Simulation summary

| compound | case | theory | remark | result |
|---|---|---|---|---|
| substitutional N at the O site in a-InGaZnO with In:Ga:Zn = 3:1:1 | site: O, original bonds: O–Ga 1.85 Å, O–Ga 1.95 Å, O–In 2.16 Å | r2SCAN | a learned potential made the glass; not checked against measurements, and a related check on crystals missed; a single hole may be bound too weakly; one site in one model; in a larger cell the conduction band may take its electrons | effective Hubbard correlation energy U of the defect 0.41 eV |
| interstitial oxygen in amorphous Ga<sub>2</sub>O<sub>3</sub> | peroxo species when q = 0, r(O–Ga) = 1.92, 2.08 Å and, for the partner atom, r(O′–Ga) = 1.89, 2.10 Å | DD-PBE0 | a learned potential made the glass; not checked against measurements, and a related check on crystals missed; a single hole may be bound too weakly; one site in one model; includes a lasting rearrangement of the glass | effective Hubbard correlation energy U of the defect -0.52 eV |
| Ga vacancy near the interface of Al2O3 on GaN(0001) | 6.1 Å into GaN from interface 1, Ga-polarity (0001) face of GaN touching Al<sub>2</sub>O<sub>3</sub>, 4 bonds to N | HSE06 | one site in one model; the defect moves or rebonds away from this site; a broken-symmetry spin state; this method missed its lab check | defect effective U parameter centered on charge state +2 0.03 eV; defect effective U parameter centered on charge state +1 -0.24 eV |
| an interstitial O2 molecule in amorphous InGaZnO4 (cooled at 270 K/ps) | at a site beside a void where it rests at charge 0 as a triplet O2 molecule, with O bonded to no metal, and O bonded to no metal | HSE06 | a learned potential made the glass; not checked against measurements, and a related check on crystals missed; one site in one model; includes a lasting rearrangement of the glass | effective Hubbard correlation energy U of the defect 0.20 eV |
| O-vacancy defect near the interface of an amorphous Al<sub>2</sub>O<sub>3</sub> film on amorphous InGa<sub>3</sub>Zn<sub>2</sub>O<sub>8</sub> | interface 2, depth 3.1 Å into a-Al<sub>2</sub>O<sub>3</sub>, 3 aluminum neighbors | r2SCAN | one site in one model; a lower structure may be missing; the same calculation in HSE06 missed its lab check | defect effective U parameter centered on charge state +1 -0.73 eV |
| O-vacancy defect near the interface of an amorphous ZrO<sub>2</sub> film on amorphous Al<sub>2</sub>O<sub>3</sub> | interface 2, depth 5.6 Å into a-ZrO<sub>2</sub>, 3 zirconium neighbors | HSE06 | one site in one model; a nearby site is lower; a lower state of another sort isn't counted; the defect moves or rebonds away from this site; includes a wider rearrangement of the stack; not converged with the cell's size; a lower structure may be missing; this method missed its lab check | defect effective U parameter centered on charge state +1 0.64 eV |
| self-trapped holes (a peroxide at charge +2) in amorphous In-Zn oxide (In:Zn = 1:2) | mean over sites at the top of the valence band | HSE06 (relaxed in HSE06) | a learned potential made the glass; not checked against measurements, and a related check on crystals missed | effective Hubbard correlation energy U of the defect -0.65 eV |
| hydrogen interstitial close to the amorphous HfO<sub>2</sub>/amorphous SiO<sub>2</sub> interface | amorphous SiO<sub>2</sub> layer, 0.7 Å away from interface 2, bonded to 1 oxygen when the charge is +1 and to 1 hafnium when it is -1 | HSE06 | one site in one model; the H stays a proton, with its electrons on the stack's own atoms; its depth differs with its charge; this method missed its lab check | defect effective U parameter centered on charge state 0 -2.92 eV |